DFT results

We ran HSE06 ΔSCF on an O atom (bonded to 2 O at 1.40 to 1.41 Å with an angle of 107°; bonded to the added O; 6.2 Å into the amorphous InGaZnO4 from the other interface) at interstitial O (charge +2; 6.2 Å into the amorphous InGaZnO4 from the interface) in a stack of amorphous InGaZnO4 with an amorphous SiO2 overlayer (remark: atoms' shifts narrowly missed their lab check; one small model of the interface; includes a wider rearrangement of the stack; an unsure alignment; atoms move off their sites) and found that its core-level O 1s binding-energy shift (relative to the same atom without the defect) is 5.67 eV. We ran PBEsol ΔSCF on r²SCAN+rVV10 geometries on an O atom (in Cl3HMoO; bonded to H and Mo, and to Hf of the surface) of the adsorbed product of the step O-MoCl4* + H2O → O-MoCl3(OH)* + HCl (earlier: MoCl5 binds at O-H and loses Cl as HCl) on OH-terminated m-HfO2(-111) (terminal OH: 2.3 nm⁻², bridging OH: 2.3 nm⁻²) (adsorption density 0.76 nm⁻²) (remark: not checked against measurements; the product may have lower forms) and found that its core-level O 1s binding-energy shift (relative to O bonded to 2 H in gaseous H2O) is -3.03 eV. We ran HSE06 ΔSCF on r²SCAN geometries on an O atom (neighbours In at 2.12 Å (which has 6 O), In at 2.16 Å (6 O), In at 2.17 Å (6 O), In at 2.26 Å (5 O)) in a-InGaZnO (In:Ga:Zn = 4:1:1) (quenched structure 5, no defects) (remark: not checked against measurements; a learned potential made the glass) and found that its core-level O 1s binding-energy shift (relative to its element's mean in the defect-free film) is 0.11 eV. When an O atom (bonded to 1 Zn at 1.93 Å and 2 Hf at 2.02 to 2.15 Å; 3.5 Å from the defect's centre; 1.9 Å into the amorphous HfO2 from the interface) at an O vacancy (charge 0; 1.1 Å into the amorphous HfO2 from the interface) in a stack of amorphous InGa3Zn2O8 with an amorphous HfO2 overlayer is calculated with HSE06 ΔSCF (remark: atoms' shifts narrowly missed their lab check; one small model of the interface), the core-level O 1s binding-energy shift (relative to the mean line inside the amorphous HfO2 without the defect) is -0.17 eV. We ran HSE06 ΔSCF on r²SCAN+rVV10 geometries on an O atom (in C5HF6O2; bonded to C, and to Zn of the surface) of reacted hexafluoroacetylacetone (enol) (split into C5HF6O2 (on Zn) and H (on O)) on ZnO(10-10) (wurtzite), hydroxylated, with 3.0 terminal OH/nm², 3.0 bridging OH/nm² and 3.0 H2O/nm² (adsorption density 0.75 nm⁻²) (remark: not checked against measurements; other products may be lower) and found that its core-level O 1s binding-energy shift (relative to O bonded to C in gaseous Hhfac) is -2.29 eV. When an O atom (bonded to H and C) of intact adsorbed acetic acid on pristine copper (100) substrate (adsorption density 0.99 nm⁻²) is calculated with r²SCAN ΔSCF on r²SCAN+rVV10 geometries (remark: not checked against measurements), the core-level O 1s binding-energy shift (relative to O bonded to H and C in gaseous AcOH, after adding the adsorbate-free surface's work function) is -1.87 eV, the initial-state part of the O 1s shift (relative to O bonded to H and C in gaseous AcOH, after adding the adsorbate-free surface's work function) is 1.13 eV and the final-state (screening) part of the O 1s shift (relative to O bonded to H and C in gaseous AcOH, after adding the adsorbate-free surface's work function) is -3.00 eV. When an O atom (neighbours Ga at 1.92 Å (which has 5 O), In at 2.11 Å (5 O), In at 2.23 Å (6 O), In at 2.40 Å (4 O); 2.73 Å from the defect) at an O vacancy (charge 0; the missing O was bonded to 2 In and 1 Ga; nearest metals Ga at 1.6 Å, In at 2.0 Å, In at 2.3 Å, In at 3.6 Å and In at 3.7 Å) in a-In-Ga-O (cation ratio In:Ga = 1:1) is calculated with HSE06 ΔSCF on r²SCAN geometries (remark: not checked against measurements; a learned potential made the glass), the core-level O 1s binding-energy shift (relative to its element's mean in the defect-free film) is 0.43 eV. When an O atom (bonded to 1 Al at 1.80 Å, 1 Ga at 1.87 Å and 1 In at 2.20 Å; 0.2 Å into the amorphous Al2O3 from the interface) in a stack of amorphous In3GaZn2O8 with an amorphous Al2O3 overlayer is calculated with HSE06 ΔSCF (remark: atoms' shifts narrowly missed their lab check; one small model of the interface), the core-level O 1s binding-energy shift (relative to the mean line inside the amorphous Al2O3) is -0.11 eV. We ran LAK ΔSCF on r²SCAN geometries on an O atom (neighbours Zn at 1.90 Å (which has 3 O), Zn at 1.90 Å (4 O), In at 2.06 Å (6 O); 3.2 Å from the defect) at an O vacancy with one H 3.2 Å away (charge -1; as H on metal; the missing O was bonded to 1 In, 1 Ga and 1 Zn; the metals nearest to the vacant site are In at 1.7 Å, In at 2.0 Å, In at 2.3 Å, Zn at 2.3 Å and Zn at 3.7 Å) in a-InGaZnO (In:Ga:Zn = 5:1:6) (remark: not checked against measurements; a learned potential made the glass; the structure isn't a minimum in HSE06; metals trap two of the electrons, and in HSE06 such forms are almost never as stable as charge +1; without the cell's charged background, about 0.2 eV higher per unit of positive charge) and found that its core-level O 1s binding-energy shift (relative to its element's mean in the defect-free film) is -0.37 eV. When an O atom (bonded to 3 Al at 1.77 to 1.83 Å; 4.0 Å from the defect's centre; 3.0 Å into the amorphous Al2O3 from the interface) at an O vacancy (charge +2; 2.6 Å into the amorphous Al2O3 from the interface) in a stack of β-phase Ga2O3(-201) with an amorphous Al2O3 overlayer is calculated with HSE06 ΔSCF (remark: atoms' shifts narrowly missed their lab check; one small model of the interface; the glass has partly ordered; includes a wider rearrangement of the stack), the core-level O 1s binding-energy shift (relative to the same atom without the defect) is 1.60 eV. We ran PBEsol ΔSCF on r²SCAN+rVV10 geometries on an O atom (in C4H10AlO4; bonded to 2 O) of the adsorbed product of the step O-AlMe(OiPr)* + O3 → O-Al(OiPr)(OOOMe)* (earlier: AlMe2(OiPr) monomer binds at O-H and loses Me as CH4) on surface-hydroxylated (0001) α-Al2O3 (areal density of bridging OH = 15.3 nm⁻²) (adsorption density 0.73 nm⁻²) (remark: not checked against measurements; the product may have lower forms; less sure, as electrons probably drifted into a level that the hole pulls down) and found that its core-level O 1s binding-energy shift (relative to O bonded to 2 O in gaseous O3) is -8.52 eV. We ran HSE06 ΔSCF on an O atom (bonded to 3 Al at 1.73 to 1.87 Å; 2.7 Å from the defect's centre; 5.7 Å into the amorphous Al2O3 from the interface) at an O vacancy (charge 0; 4.2 Å into the amorphous Al2O3 from the interface) in a stack of amorphous ZrO2 on amorphous Al2O3 (remark: atoms' shifts narrowly missed their lab check; one small model of the interface) and found that its core-level O 1s binding-energy shift (relative to the same atom without the defect) is -0.40 eV. We ran LAK ΔSCF on r²SCAN geometries on an O atom (neighbours Ga at 1.88 Å (which has 3 O), In at 2.10 Å (5 O), In at 2.14 Å (5 O); 2.59 Å from the defect) at an O vacancy with one H 2.7 Å away (charge -1; as H on metal; the missing O was bonded to 3 In; the metals nearest to the vacant site are Ga at 1.6 Å, In at 2.1 Å, In at 2.1 Å, In at 2.2 Å and In at 3.9 Å) in amorphous In-Ga-Zn oxide (In:Ga:Zn = 10:1:1) (remark: not checked against measurements; a learned potential made the glass; it may ionize in a larger cell; metals trap two of the electrons, and in HSE06 such forms are almost never as stable as charge +1; without the cell's charged background, about 0.2 eV higher per unit of positive charge) and found that its core-level O 1s binding-energy shift (relative to its element's mean in the defect-free film) is -0.42 eV. When an O atom (bonded to 2 Al at 1.71 to 1.77 Å with an angle of 111°; 4.7 Å from the defect's centre; 3.1 Å into the amorphous Al2O3 from the interface at the Si face (0001) of 4H-SiC) at interstitial H (charge -1; 2.9 Å into the amorphous Al2O3 from the interface at the Si face (0001) of 4H-SiC) in a stack of 4H-SiC(0001) with an overlayer of Al2O3 is calculated with HSE06 ΔSCF (remark: atoms' shifts narrowly missed their lab check; one small model of the interface; includes a wider rearrangement of the stack), the core-level O 1s binding-energy shift (relative to the same atom without the defect) is -0.73 eV. We ran r²SCAN ΔSCF on the C-Ti pair (C_O–Ti_Zr) in monoclinic zirconium oxide in P2_1/c (charge +2, on the O site with 3 Zr at 2.05 to 2.16 Å, atom: O with 1 C at 1.49 Å, 2 Zr at 2.21 to 2.22 Å and 1 Ti at 2.34 Å, 1.5 Å from the defect) (remark: such values missed their lab check) and found that its core-level O 1s binding-energy shift (relative to the same site in the perfect crystal) is 1.74 eV, its core-level O 1s binding-energy shift (relative to the mean over O's sites in the perfect crystal) is 1.52 eV, its initial-state part of the O 1s shift (relative to the same site in the perfect crystal) is 1.77 eV and its final-state (screening) part of the O 1s shift (relative to the same site in the perfect crystal) is -0.03 eV. When an O atom (bonded to 3 Hf at 1.95 to 2.23 Å; 0.1 Å into the amorphous SiO2 from the SiO2/HfO2 interface nearest the channel's lower face) in a stack of HfO2/SiO2 on Si0.5Ge0.5(001) strained to Si is calculated with HSE06 ΔSCF (remark: atoms' shifts narrowly missed their lab check; one small model of the interface; the alloy is an ordered stand-in), the core-level O 1s binding-energy shift (relative to the mean line inside the amorphous SiO2 on the channel's upper face) is -1.10 eV. When an O atom (neighbours In at 2.03 Å (which has 4 O), In at 2.05 Å (4 O), In at 2.17 Å (6 O); 2.59 Å from the defect) at an O vacancy (charge +2; the missing O was bonded to 4 In; nearest metals In at 2.4 Å, In at 2.5 Å, In at 2.5 Å, In at 2.7 Å and Zn at 3.5 Å) in amorphous In-Zn oxide (In:Zn = 2:1) is calculated with r²SCAN ΔSCF (remark: not checked against measurements; a learned potential made the glass; without the cell's charged background, about 0.2 eV higher per unit of positive charge), the core-level O 1s binding-energy shift (relative to its element's mean in the defect-free film) is 0.24 eV. When an O atom (neighbours Ga at 1.95 Å (which has 3 O), Zn at 1.96 Å (4 O), Ga at 1.96 Å (5 O), Zn at 2.07 Å (4 O); 3.03 Å from the defect) at an O vacancy with one H 2.8 Å away (charge -1; as H on metal; the missing O was bonded to 1 Ga and 2 Zn; the metals nearest to the vacant site are Zn at 1.5 Å, Ga at 1.6 Å, Zn at 1.9 Å, Zn at 3.2 Å and Zn at 3.5 Å) in a-Ga-Zn-O (cation ratio Ga:Zn = 1:5) is calculated with HSE06 ΔSCF on r²SCAN geometries (remark: not checked against measurements; a learned potential made the glass; metals trap two of the electrons, and in HSE06 such forms are almost never as stable as charge +1; without the cell's charged background, about 0.2 eV higher per unit of positive charge), the core-level O 1s binding-energy shift (relative to its element's mean in the defect-free film) is 0.41 eV. We ran r²SCAN ΔSCF on an O atom (neighbours Ga at 1.81 Å (which has 4 O), Ga at 1.87 Å (4 O), Zn at 1.92 Å (4 O); 2.65 Å from the defect) at an O vacancy (charge 0; the missing O was bonded to 1 In, 2 Ga and 1 Zn; nearest metals In at 1.6 Å, Ga at 1.7 Å, Ga at 2.3 Å, Zn at 2.8 Å and Ga at 3.4 Å) in a-InGaZnO (In:Ga:Zn = 2:3:1) (remark: not checked against measurements; a learned potential made the glass) and found that its core-level O 1s binding-energy shift (relative to its element's mean in the defect-free film) is 0.63 eV. We ran r²SCAN ΔSCF on HSE06 geometries on an O atom (bonded to 2 Al at 1.71 to 1.76 Å with an angle of 128°; 3.6 Å from the defect's centre; 3.6 Å into the amorphous Al2O3 from the other interface) at an O vacancy (charge -2; 4.4 Å into the amorphous Al2O3 from the interface) in a stack of amorphous SiO2 with an amorphous Al2O3 overlayer (remark: atoms' shifts narrowly missed their lab check; one small model of the interface; includes a wider rearrangement of the stack) and found that its core-level O 1s binding-energy shift (relative to the mean line inside the amorphous Al2O3 without the defect) is -2.36 eV. When the Li-Ti pair (Li_Mg–Ti_Mg) in magnesium monoxide (charge +1, atom: O with 1 Ti at 1.93 Å, 4 Mg at 2.10 to 2.26 Å and 1 Li at 2.25 Å, 1.9 Å from the defect) is calculated with r²SCAN ΔSCF (remark: such values missed their lab check), the core-level O 1s binding-energy shift (relative to the perfect crystal) is 0.82 eV, the initial-state part of the O 1s shift (relative to the perfect crystal) is 1.38 eV and the final-state (screening) part of the O 1s shift (relative to the perfect crystal) is -0.56 eV. We ran PBEsol ΔSCF on r²SCAN geometries on the Zr-O pair (Zr_Ga–O_i) in β-gallia (charge +1, on the Ga site with 6 O at 1.94 to 2.07 Å and the O site with 3 Ga at 1.84 to 1.94 Å, atom: O with 1 O at 1.53 Å, 1 Ga at 2.05 Å and 1 Zr at 2.12 Å, part of the defect) (remark: such values missed their lab check; less sure, as charge may have moved towards the hole) and found that its core-level O 1s binding-energy shift (relative to the mean over O's sites in the perfect crystal) is 1.72 eV. We ran LAK ΔSCF on r²SCAN geometries on an O atom (neighbours Zn at 1.91 Å (which has 4 O), Zn at 1.94 Å (4 O), In at 2.14 Å (5 O), In at 2.37 Å (4 O); 3.3 Å from the defect) at an O vacancy holding one H (charge -1; as H on metal; the missing O was bonded to 3 In and 1 Zn; nearest metals In at 2.1 Å, Zn at 2.3 Å, In at 2.4 Å, In at 2.4 Å and In at 3.1 Å) in a-InGaZnO (In:Ga:Zn = 1:3:6) (remark: not checked against measurements; a learned potential made the glass; it may ionize in a larger cell; metals trap two of the electrons, and in HSE06 such forms are almost never as stable as charge +1; without the cell's charged background, about 0.2 eV higher per unit of positive charge) and found that its core-level O 1s binding-energy shift (relative to its element's mean in the defect-free film) is -0.93 eV. When Si on Al's site next to Sr on La's site in rhombohedral LaAlO3 in R-3c (charge 0, atom: O with 1 Si at 1.81 Å, 1 Al at 2.00 Å, 3 La at 2.53 to 2.69 Å and 1 Sr at 2.86 Å, 1.8 Å from the defect) is calculated with PBEsol ΔSCF on r²SCAN geometries (remark: such values missed their lab check), the core-level O 1s binding-energy shift (relative to the perfect crystal) is 0.34 eV.